First-principles data

At the AM05 level, In2CaSb (P4/mmm) (under an applied pressure of 4.5 GPa) shows an electronic density of states near the Fermi level (within about 0.2 eV) of 0.428 states/eV per atom.
At the LDA level, MgCdHg2Te4 (P4mm) shows an electronic density of states near the Fermi level (within about 0.2 eV) of 0.503 states/eV per atom.
According to GFN1-xTB (tight binding), MgGe6 (Cmcm) (remark: doubtful: it relaxed to a cell whose proportions differ from the given one's by over 8%) has an electronic density of states near the Fermi level (within about 0.4 eV) of 0.068 states/eV per atom.
According to PET-OMat-S (machine-learned potential), RuNbLiSi (F-43m) has an E_f of -0.51 eV/atom.
According to GW (G₀W₀@PBEsol), dipalladium silicide (Fm-3m) has an electronic density of states near the Fermi level (within about 0.2 eV) of 0.575 states/eV per atom and a Fermi velocity averaged over the Fermi surface of 5.433 10⁵ m/s.
According to r2SCAN, SnPtCd2 (Cmc21) (-0.5% uniaxial deformation along [001]) has an electronic density of states near the Fermi level (within about 0.2 eV) of 0.334 states/eV per atom, a strain energy of 0.152 meV atom⁻¹ and an applied uniaxial stress (σ > 0 for tension) of -0.326 GPa.
According to PET-MAD-S 1.6 (machine-learned potential), indium monoantimonide (R-3m) has a shear modulus (VRH average) of 26.16 GPa, a Hill-averaged Young's modulus of 66.95 GPa, a VRH Poisson's ratio of 0.280, a longitudinal wave speed cL in a polycrystal of 3.496 km/s, a polycrystalline transverse sound velocity of 1.934 km/s and an elastic-constant Debye temperature TD of 211.0 K. When InSb (F-43m) is measured, the longitudinal speed of sound is 3.66 km/s (298 K) and the transverse speed of sound is 1.91 km/s (293 K). When InSb (sphalerite, F-43m) is measured, the Poisson's ratio is 0.27. When InSb (zincblende, F-43m) is measured, the shear modulus is 24.2 GPa (isotropic polycrystal average), the Young's modulus is 61.9 GPa (isotropic polycrystal average) and the Debye temperature is 202.5 K (from elastic constants, referred to 0 K).
At the PBEsol+DMFT level, RuScNaH6 (F-43m) shows a maximum long-time d-shell magnetic moment in the paramagnetic phase of 0.024 μ_B and a largest instantaneous d-shell moment m_inst of 1.294 μ_B.
At the PET-OMAD-S (machine-learned potential) level, Mg6TiO8 (Fm-3m) (+2% uniaxial strain along [001]) shows a frequency of the lowest Γ-point optical mode (negative values denote imaginary frequencies) of 179.3 cm⁻¹.
At the N12 level, C16H24Br4CuN2 (C2) (remark: doubtful) shows a mh* (harmonic average over directions) of 6.288 m₀.
According to r2SCAN, W3Si5C8 (P3m1) has a ρ of 7.219 g/cm³, an average nearest-neighbor distance ⟨dNN⟩ of 1.920 Å, an a-axis lattice constant of 3.095 Å, a c-axis length of 21.85 Å and an average distance from the W site to its 4 nearest neighbors of 2.056 Å.
According to rMS-RPBEl, Y3Ta2N5O2 (I4/mmm) (at 15 GPa) has an electron band mass of 0.12 m₀.
At the rev-vdW-DF2 level, Zr2STe3 (Pm) shows a calculated band-gap energy of 0.00 eV.
According to AM05, Ag2Au6GeSb (C2) has an electronic density of states near the Fermi level (within about 0.2 eV) of 0.254 states/eV per atom.
According to rev-vdW-DF2, aluminum trichloride (P21/c) (under an applied pressure of 8 GPa) has an electron band mass of 0.73 m₀.
At the RPA@r²SCAN level, InSbSSe2 (P3m1) shows an E_f of -0.48 eV/atom.
According to HSE06+D3, Rn (Im-3m) (under an applied pressure of 6 GPa) has an a-axis lattice constant of 4.429 Å, a ρ of 8.489 g/cm³, an average nearest-neighbor distance ⟨dNN⟩ of 3.835 Å, a shortest bond length from Rn to its first coordination sphere of 3.835 Å, a longest Rn bond length in the first coordination shell of 3.835 Å and a relative volume variation of -43.50 %.
According to HSE06, Pb3Co2Y3 (C2/m) has an electronic density of states near the Fermi level (within about 0.2 eV) of 0.429 states/eV per atom.
According to optB88-vdW, Ga2NbHf2 (P4/mbm) (fixed Ta2NbGa2 cell) has an electronic density of states near the Fermi level (within about 0.2 eV) of 0.775 states/eV per atom.
At the r2SCAN level, Sr5Ge3O8 (I4mm) shows a ρ of 5.416 g/cm³, an average nearest-neighbor distance ⟨dNN⟩ of 2.126 Å, an a-axis lattice constant of 8.218 Å, a c-axis length of 7.119 Å and an average distance from the Sr site to its 4 nearest neighbors of 2.504 Å.
According to SCAN0, LiGeBiTe3 (P3m1) has a calculated lowest direct band-gap energy E_dir of 1.823 eV.
At the PBEsol level, Hf4Cr3 (I4/mmm) shows a calculated band-gap energy of 0.00 eV.
At the MACE-MPA-0 (machine-learned potential) level, NiRu2Mo (P4/mmm) shows a second-order elastic constant C44 of 152.4 GPa, a VRH Poisson's ratio of 0.307, a longitudinal wave speed cL in a polycrystal of 6.465 km/s, a polycrystalline transverse sound velocity of 3.414 km/s and an elastic-constant Debye temperature TD of 477.2 K.
According to HSE06+D3(BJ), Ge2H7N3O2 (P-1) has a calculated band-gap energy of 4.87 eV.